Computed values

Q: What does r2SCAN+U give for MnZrO3 (#161)?
A: The crystal density is 5.28 g/cm^3 and the energy above the lowest-energy combination of other phases is 28 meV per atom.

Task: estimate the r2SCAN+rVV10 result for Cr2InAs3 (#18).
Answer: formation energy per atom -0.30 eV atom⁻¹

Task: estimate the r2SCAN+DMFT at 600 K result for LaCuO3 (#167) (double counting: following, kelvin: 600).
Answer: smaller of the magnetic-ion shares of the valence and conduction band edge states in DMFT, taken as 0 when no gap exists or a wide band sets it 0.00 %

Task: estimate the DFT (r2SCAN) result for MgB2O4 (P21/c).
Answer: bulk elastic modulus 162 GPa